DFT results

| crystal | case | method | remark | thermodynamic threshold (T = 0 K) [eV] |
|---|---|---|---|---|
| the gas-phase dissociative electron attachment e⁻ + Si(SiH3)F3 → Si(SiH3)F2⁻ + F | - | ωB97M-V//ωB97X-D3(BJ) | not checked against measurements | 4.77 |
| the gas-phase dissociative electron attachment e⁻ + TiF(NH2) → TiF⁻ + NH2 | - | CCSD(T)//ωB97X-D3(BJ) | not checked against measurements | 3.11 |
| dipolar dissociation (DD) channel e + CH2FCH2 → H⁻ + [CH2FCH]⁺ + e (gas phase, rearranged cation) | parent molecule: 2-fluoroethyl radical | ωB97M-V//ωB97X-D3(BJ) | not checked against measurements | 10.68 |
| dissociative electron ionisation of an isolated WOF4 molecule giving neutral WF4, O⁺ and 2 outgoing electrons | - | r2SCAN-D4//ωB97X-D3(BJ) | not checked against measurements | 21.21 |
| electron-impact ion-pair formation from gas-phase SbOBr2 giving SbBr2⁺ and O⁻ | - | ωB97M-V//ωB97X-D3(BJ) | not checked against measurements | 9.57 |
| the gas-phase dissociative electron attachment e⁻ + CuFCl → CuF⁻ + Cl | - | CCSD(T)//ωB97X-D3(BJ) | not checked against measurements | 1.61 |
| the gas-phase ion-pair formation e⁻ + Ti(GeH3)Cl3 → Ti(GeH3)Cl2⁺ (rearranged) + Cl⁻ + e⁻ | - | r2SCAN-D4//ωB97X-D3(BJ) | not checked against measurements; a ground state's spin is unsure | 8.53 |
| gas-phase dissociative ionization e⁻ + AlMe3(NCMe) → AlMe2(NCMe) + CH3⁺ + 2 e⁻ | NCMe: acetonitrile | r2SCAN-D4//ωB97X-D3(BJ) | not checked against measurements | 12.94 |
| gas-phase dissociative ionization e⁻ + ZrMeF → ZrMe + F⁺ + 2 e⁻ | - | ωB97M-V//ωB97X-D3(BJ) | not checked against measurements; a ground state's spin is unsure | 24.08 |
| the gas-phase ion-pair formation e⁻ + SiCl(SH) → SiCl⁺ + SH⁻ + e⁻ | - | B2GP-PLYP-D3(BJ)//ωB97X-D3(BJ) | not checked against measurements | 8.69 |
| gas-phase dissociative electron attachment e⁻ + imidazole → C3H3N2 (SMILES C1=CN=C[N]1) + H⁻ | - | PBE0-D3(BJ)//ωB97X-D3(BJ) | not checked against measurements | 3.45 |
| dissociative electron ionisation of isolated CrO2H2 to Cr(O)H2⁺ + O + 2e⁻ (cation rearranged) | - | r2SCAN-D4//ωB97X-D3(BJ) | not checked against measurements; the double hybrid and the other functionals disagree | 13.79 |
| gas-phase dissociative electron attachment e⁻ + MoO2Cl2(NMe3) → MoO2Cl(NMe3)⁻ + Cl | - | r2SCAN-D4//ωB97X-D3(BJ) | not checked against measurements; a ground state's spin is unsure | 2.79 |
| polar dissociation of an isolated Ni(CO)3(NH3) molecule to Ni(CO)3⁻ and NH3⁺ by electron impact | - | PBE0-D3(BJ)//ωB97X-D3(BJ) | not checked against measurements | 9.42 |
| gas-phase dissociative attachment (e + SiF2(NH3) → F + SiF(NH3)⁻, anion made up of weakly associated fragments) | - | r2SCAN-D4//ωB97X-D3(BJ) | not checked against measurements | 5.98 |
| dissociative electron capture by Ru(NH2) in the gas phase to form Ru⁻ and NH2 | - | r2SCAN-D4//ωB97X-D3(BJ) | not checked against measurements; an atom's spin-orbit lowering may be too small | 1.85 |
| gas-phase dissociative ionization e⁻ + AsH(vinyl) → AsH + C2H3⁺ + 2 e⁻ | - | r2SCAN-D4//ωB97X-D3(BJ) | not checked against measurements | 11.69 |
| gas-phase dissociative electron attachment e⁻ + SiCl2(NHMe2) → SiCl(NHMe2)⁻ (as loosely held pieces) + Cl | - | CCSD(T)//ωB97X-D3(BJ) | not checked against measurements | 3.96 |
| the gas-phase dissociative electron attachment e⁻ + TaCl2(OH) → TaCl2 + OH⁻ | - | PBE0-D3(BJ)//ωB97X-D3(BJ) | not checked against measurements; a ground state's spin is unsure | 3.67 |
| gas-phase dissociative ionization e⁻ + GaMe2(OEt) → GaMe2 + OEt⁺ (rearranged) + 2 e⁻ | - | PBE0-D3(BJ)//ωB97X-D3(BJ) | not checked against measurements | 10.24 |
| gas-phase dissociative electron attachment e⁻ + SiMe3(NHtBu) → SiMe2(NHtBu)⁻ + CH3 | - | PBE0-D3(BJ)//ωB97X-D3(BJ) | not checked against measurements | 3.00 |
| gas-phase ion-pair formation e⁻ + HiPr-amd → iPr-amd⁺ (rearranged) + H⁻ + e⁻ | parent molecule: N,N'-diisopropylacetamidine | r2SCAN-D4//ωB97X-D3(BJ) | not checked against measurements | 8.86 |
| the gas-phase dissociative electron attachment e⁻ + Zn(OiPr) → Zn + OiPr⁻ | - | r2SCAN-D4//ωB97X-D3(BJ) | not checked against measurements | -0.31 |
| the gas-phase ion-pair formation e⁻ + IrH(PF3)3 → Ir(PF3)3⁺ + H⁻ + e⁻ | - | B2GP-PLYP-D3(BJ)//ωB97X-D3(BJ) | not checked against measurements | 10.42 |
| gas-phase dissociative electron attachment e⁻ + CH2Ph → Ph + CH2⁻ | parent molecule: benzyl radical | PBE0-D3(BJ)//ωB97X-D3(BJ) | not checked against measurements | 4.71 |
| the gas-phase dissociative electron attachment e⁻ + HfCl(OMe)2 → Hf(OMe)2 + Cl⁻ | - | B2GP-PLYP-D3(BJ)//ωB97X-D3(BJ) | not checked against measurements | 1.57 |
| the gas-phase dissociative electron attachment e⁻ + AsH2(NEtMe) → AsH2 + NEtMe⁻ | - | B2GP-PLYP-D3(BJ)//ωB97X-D3(BJ) | not checked against measurements | 1.67 |
| gas-phase dissociative electron attachment e⁻ + TiMeCl → TiCl⁻ + CH3 | - | CCSD(T)//ωB97X-D3(BJ) | not checked against measurements | 1.55 |
| dissociative electron ionisation of isolated PbI3 to PbI2⁺ + I + 2e⁻ (cation rearranged) | - | r2SCAN-D4//ωB97X-D3(BJ) | not checked against measurements | 9.30 |
| dissociative electron ionisation of an isolated CoBr(CO) molecule into CoBr⁺, neutral CO and 2 outgoing electrons | - | B2GP-PLYP-D3(BJ)//ωB97X-D3(BJ) | not checked against measurements | 10.77 |
| the gas-phase ion-pair formation e⁻ + CuFCl → CuF⁺ + Cl⁻ + e⁻ | - | CCSD(T)//ωB97X-D3(BJ) | not checked against measurements | 9.85 |
| gas-phase dissociative ionization e⁻ + Rh(thd)(CO) → Rh(CO)⁺ + thd + 2 e⁻ | thd: 2,2,6,6-tetramethyl-3,5-heptanedionato | r2SCAN-D4//ωB97X-D3(BJ) | not checked against measurements | 11.72 |